DFT results

Compound & Symmetry & System & Theory & Remark & Result \\
\hline
gas-phase ion-pair formation e⁻ + SbMe → Sb⁺ + CH3⁻ + e⁻ & - & - & CCSD(T)//ωB97X-D3(BJ) & not checked against measurements; an atom's spin-orbit lowering may be too small & reaction threshold energy from thermochemistry at 0 K 10.63 eV \\
ordered Hf0.5Zr0.5O2 & Pc & cobalt at the hafnium position, spin magnetic moments of 3 and 2 μB in charge states -2 and -3, respectively & DD-r2SCAN & - & ΔQ (-2/-3) 4.23 amu^½ Å; largest shift in atomic position between the relaxed -2 and -3 charge states 0.45 Å \\
gaseous ScCl(NCO) & - & name: chloro(isocyanato)scandium & ωB97M-V//ωB97X-D3(BJ) & not checked against measurements & electron affinity E(optimized neutral) − E(optimized anion) 1.67 eV \\
the reaction Ni(Cp)* → Ni(cyclo[CCHCHCHCH])* + H* on Ni/Si-terminated NiSi(111) & - & - & harmonic transition-state theory on r2SCAN+rVV10//rev-vdW-DF2 & the same calculation in rev-vdW-DF2 missed its lab check on barriers; a much lower path may exist & decadic logarithm of the forward rate coefficient in s⁻¹ at 200 °C -3.0; decadic logarithm of the forward rate coefficient in s⁻¹ at 300 °C -0.4; decadic logarithm of the forward rate coefficient in s⁻¹ at 400 °C 1.5; log10 of the backward rate constant in site⁻¹ s⁻¹ at 300 °C and unit coverages -3.1 \\
organosilicate glass (SiCOH) with two methyl groups to three Si (modelled as Si27C18O45H54) & - & one HF molecule & r2SCAN+rVV10 & not checked against measurements; the glass is a bond-switching model & solution energy E_sol at the lowest-energy site (gas-phase reference, negative = bound, median over 5 simulation cells) -0.56 eV; solution energy E_sol including ZPE at the lowest-energy site (vs. the free gas, negative = bound, median of 5 cells) -0.49 eV \\
gas-phase reaction BiBr2 → BiBr + Br & - & - & CCSD(T)//PBE0-D3(BJ) & not checked against measurements; spin-orbit coupling is treated only roughly & bond dissociation energy at 298 K (as an enthalpy) 204.1 kJ/mol \\
OH-terminated a-WO3 (4.1 OH/nm²) as a model for tungsten native oxide & - & reaction MoOF4 → MoOF3* + F*, 1.46 nm² periodic slab model & ωB97M-V//r2SCAN+rVV10 & not checked against measurements; one patch of a glass that a learned potential made; other bonds change too & ΔE, separated reactants → adsorbed products -0.89 eV \\
amorphous HfO2 with 6.7 OH per nm² & - & reaction O-H* + HfCp(NMe2)3 → O-Hf(C5H5)(NMe2)2* + HNMe2 (HfCp(NMe2)3 = (cyclopentadienyl)tris(dimethylamido)hafnium) at a full inhibitor layer of trimethoxy(propyl)silane (bound by Si(nPr)(OMe)3 + H* → SiC5H13O2* + CH4O; 2.5 per nm²), less one molecule per cell,, 1.19 nm² cell, gas at 10 Pa & transition-state theory on ωB97M-V//r2SCAN+rVV10 & not checked against measurements; one patch of a glass that a learned potential made; with estimated vibrations & log10(r_net / s⁻¹) per site at 150 °C, competing reactions neglected -10.3; log10(r_net / s⁻¹) per site at 250 °C, competing reactions neglected -9.3; log10(r_net / s⁻¹) per site at 350 °C, competing reactions neglected -8.7 \\
wurtzite AlN(0001) film sandwiched between N-terminated VN(111) electrodes under short-circuit conditions & - & 8-cation-layer film, NaCl-type VN coherently strained to it, single domain, atomically abrupt interfaces, polarization pointing from layer 1 to the last layer & r2SCAN+rVV10 & not checked against measurements; the electrode is strained by up to 5.6%; an electrode reconstructed & mean QTAIM charge of the cations in cation plane 1 2.39 e; mean QTAIM charge of the cations in cation plane 2 2.40 e; mean QTAIM charge of the cations in cation plane 3 2.40 e; mean QTAIM charge of the cations in cation plane 4 2.40 e; mean QTAIM charge of the cations in cation plane 5 2.40 e; mean QTAIM charge of the cations in cation plane 6 2.40 e \\
one oxygen atom incorporated on the aluminum sublattice in the outermost plane of the aluminum-terminated (100) face of RuAl & - & relaxed O position: off-site & BEEF-vdW on rescaled rev-vdW-DF2 geometries & the same calculation in rev-vdW-DF2 missed its lab check on pure metals; metastable, as the impurity lies lower away from the site & E_sub (O from H2O(g) − H2(g), Al to Al(s)) 2.16 eV; energy of segregation from the corresponding site 5.8 Å deep to this site (negative if favorable) -2.78 eV \\
CH3CNCH3(ads) → CH3CNCH2(ads) + H(ads) on IrAl(110) with mixed Al/Ir termination & - & - & optB88-vdW//rev-vdW-DF2 & the same calculation in rev-vdW-DF2 missed its lab check; a stray imaginary mode, so a lower structure may lie near & activation energy (Ea) relative to the adsorbed reactant state 1.14 eV \\
wz-AlN with a cation-site Sc concentration of 8.33% & - & (0001) film, equibiaxial strain -3%, one SQS realization, cell contents Al44Sc4N48 & r2SCAN+rVV10 & - & mass per unit volume 3.449 g cm⁻³; effective polar phonon frequency for E ⊥ c 702 cm⁻¹; effective polar phonon frequency along c 638 cm⁻¹ \\
non-crystalline Ga-Zn oxide of metal composition Ga:Zn = 1:2 & - & H atom (neighbours Ga at 1.69 Å (which has 3 O), Zn at 1.75 Å (3 O); nearest O at 2.65 and 2.75 Å) at an O vacancy holding one H (charge 0; as H on metal; the missing O was bonded to 1 Ga and 2 Zn; nearest metals Ga at 1.8 Å, Zn at 1.9 Å, Zn at 2.1 Å, Zn at 3.0 Å and Ga at 3.4 Å) & LAK on r2SCAN geometries & a learned potential made the glass; this form is never the stable one in HSE06 & s-orbital spin population in the atom's PAW sphere 0.000 electrons \\
4H-carborundum & - & sulfur at the silicon position, Si_k site, net magnetic moment 1 μB when the charge is +1 and 0 μB when it is 0 & DD-r2SCAN & the same atoms are lower as another defect; such values missed their lab check & PL band width W(0 K) for electron capture by the +1 state 0.40 eV; PL FWHM (0 K, hole capture, initial charge 0) 0.43 eV \\
gas-phase dissociation HfCp2(OMe)⁺ → HfCp(OMe) + Cp⁺ & - & - & ωB97M-V//ωB97X-D3(BJ) & not checked against measurements; spin-contaminated & energy of dissociation at 0 K 7.25 eV \\
low-density amorphous InGaZnO4 (5.24 g/cm³) & - & O atom (bonded to 1 In, 1 Ga and 1 Zn; 3.18 Å from the defect) at interstitial H (charge -1; as a hydroxyl; nearest metals In at 2.6 Å, In at 2.6 Å, Ga at 2.7 Å, Ga at 2.8 Å and In at 2.8 Å) & HSE06 on r2SCAN geometries & such values missed their lab check; a learned potential made the glass; metals trap two of the electrons, and in HSE06 such forms are almost never as stable as charge +1 & ¹⁷O quadrupole coupling C_Q (eQV_zz/h) 5.14 MHz \\
Os2Al3-type Ru2Al3(110)–O–Os2Al3-type Ru2Al3(110) junction with 8 O atoms per nm² & - & bottom-to-top order, close-packed directions parallel & r2SCAN + Landauer transport & this method missed its lab check on sharp joins of pure metals; an idealized interface; it has moments that may be an artifact; a lower structure may exist & spin-up specific resistance 14.1 fΩ m²; spin-down specific resistance 12.9 fΩ m² \\
first intermediate in the aqueous cleavage of the Si-O bond of Si(NH2)3-OSiH3 (a cluster model of silicon oxynitride) by HF with H3O⁺ & - & 3 further explicit waters, etchant at 1 mol/L, its parts already together, associative path; at this point: adduct & B3LYP-D4/C-PCM & - & Si(central)–O(leaving) bond length 1.671 Å; length of the new Si-F bond 1.737 Å; angle between the newly formed bond and the leaving-group bond 93 ° \\
cleavage of hydrogen from surface-bound SiH2N(CH3)2, with SiHN(CH3)2 and H both staying adsorbed, on CoSi2(111) terminated by silicon & - & - & harmonic transition-state theory on optB88-vdW//rev-vdW-DF2 & the same calculation in rev-vdW-DF2 missed its lab check on barriers & decadic logarithm of the forward rate coefficient in s⁻¹ at 200 °C 6.9; decadic logarithm of the forward rate coefficient in s⁻¹ at 300 °C 8.0; decadic logarithm of the forward rate coefficient in s⁻¹ at 400 °C 8.8; log10 of the backward rate constant in site⁻¹ s⁻¹ at 300 °C and unit coverages 8.5 \\
single Mo adatom on Ta(110) with Ir in a quarter of its top layer & - & - & r2SCAN+rVV10 & this method missed its lab check on metal adatoms; the added element's arrangement is assumed & adatom adsorption energy, E_ads = E(slab+atom) − E(slab) − E(atom) -4.885 eV \\
diamond cubic elemental silicon & Fd-3m & complex formed by an oxygen interstitial defect and substitutional selenium, spin magnetic moments of 0 and 1 μB in charge states +2 and +1, respectively & HSE06 hybrid DFT & - & E(2+/+) - E_VBM 0.59 eV; E_CBM - E(2+/+) 0.55 eV \\
polar orthorhombic (Pca21) ZrO2 with Ca on 3.12% of the cation sites and compensating vacancies on 1.56% of the O sites & - & (111) film at -1% biaxial strain, one quasi-random Zr31CaO63 cell, uniform polarization reversal with the polar and spacer layers swapping roles & HSE06 on r2SCAN+rVV10 geometries & not checked against measurements & ferroelectric switching barrier 39.1 meV per formula unit \\
the aqueous cleavage of the Si-N bond of Si(OSiH3)2(NH2)-NHSiH3 (a cluster model of silicon oxynitride) by HF2⁻ & - & 3 further explicit waters, etchant at 1 mol/L, associative path & r2SCAN-D4/SMD//B3LYP-D4 & this method missed its lab check; the change with temperature is unreliable; probably overstates the barrier, as another protonated group would leave first; ωB97M-V's Si-N barriers are far below those from measured etch rates & base-10 logarithm of the per-bond Eyring rate in s⁻¹ at 80 °C and an etchant concentration of 1 mol L⁻¹ 6.3 \\
the aqueous cleavage of the Si-O bond of SiF3-OB(OH)3⁻ (a cluster model of borosilicate glass) by HF with H3O⁺ & - & 3 further explicit waters, etchant at 1 mol/L, its parts already together, associative path & ωB97M-V/C-PCM//B3LYP-D4 & this method missed its lab check & Gibbs free energy of the fourth transition state (H transfer) relative to the separated reactants at 25 °C -44.2 kJ/mol; ΔG of adduct intermediate IM4 with respect to the separate reactants at 25 °C -47.6 kJ/mol; free-energy difference at 25 °C (fifth transition state, with Si–O cleavage, minus separated reactants) -37.5 kJ/mol; Gibbs free energy of the product complex relative to the separated reactants at 25 °C -51.7 kJ/mol \\